Simulation summary

monoclinic C8H6Te2 [P21/c]
functional: rVV10
volume per atom: 13.3 Å3/atom

BaInO3 [Pm-3m]
functional: DFT (r2SCAN)
ΔHf: -2.03 eV/atom

Mn3Ag5 [P2/m]
functional: MACE-MPA-0 (machine-learned potential)
ΔHf: 0.22 eV/atom

hexagonal Pd3Ni13 [P-6m2], under 2.5 GPa pressure
functional: DFT (r2SCAN)
near-Fermi-level density of states (DOS, window half-width ≈ 0.4 eV): 1.142 states/eV per atom
spin polarisation in the vicinity of the Fermi level: -75.39 %
largest atomic spin magnetic moment: 0.862 Bohr magnetons

triclinic BaSc2Te4O12 [P-1]
functional: DFT-LDA
theoretical bandgap energy: 3.43 eV

monoclinic ordered ZrI2Br0.5Cl0.5 [Pm], under 6 GPa pressure
functional: MS0
near-Fermi-level density of states (DOS, window half-width ≈ 0.2 eV): 0.349 states/eV per atom

hexagonal CaNiPH [P63mc]
functional: DFT (r2SCAN)
volumetric mass density: 3.654 g/cm3
average distance from each atom to its closest neighbor: 1.925 Å
unit-cell edge length a: 3.760 Å
unit-cell parameter c: 9.708 Å
first-shell ⟨d⟩ at the Ni site: 1.572 Å

monoclinic Ag5Au2 [C2/m], under biaxial strain of +2% in the (100) plane
functional: EAM (force field)
ΔE vs. the undeformed cell: 4.549 meV per atom
mean in-plane stress σ∥ (positive = tensile): 2.032 GPa

tetragonal MnNi5Al [P4/mmm]
functional: SevenNet-l3i5 (machine-learned potential)
remark: not the ground state
elastic-constant Debye temperature TD: 410.2 K

rhombohedral SrBi2S4 [R-3m]
functional: B1WC
theoretical Eg^dir: 1.859 eV

monoclinic BeAs2 [C2/c], under 8 GPa pressure
functional: revTPSS
volume per atom: 17.3 Å3/atom

rutile TiO2 [P42/mnm]
functional: WC
remark: doubtful
CBM effective mass: 0.83 m_0
experiment: TiO2 (anatase, I41/amd): electron mass 1 m_e (approximate)

orthorhombic TiNb11 [Cmmm], uniaxial [100] strain of -3%
functional: hybrid DFT (HSE06)
near-Fermi-level density of states (DOS, window half-width ≈ 0.4 eV): 1.145 states/eV per atom

tetragonal FeNi2Al4 [I4/mmm]
functional: PBEsol+SOC
magnetic moment: 0.14 μB per atom

ScBr2I [C2/m]
functional: MACE-MPA-0+D3(BJ) (machine-learned potential)
shear modulus (VRH average): 7.40 GPa
Hill Young's modulus EH: 18.53 GPa
polycrystalline Poisson's ratio ν (Hill average): 0.252

triclinic C26H26Br2N2O3 [P-1]
functional: r2SCAN+D3(BJ)
remark: doubtful
hole conductivity effective mass (directional harmonic mean): 2.501 m_0